Se7Ta4Te [#156]
functional: GGA-PBEsol
density of electronic states g(E) within roughly 0.4 eV on either side of the Fermi level: 0.663 states/eV per atom

InB5N5P [P3m1]
functional: rev-vdW-DF2
density of electronic states g(E) within roughly 0.4 eV on either side of the Fermi level: 0.292 states/eV per atom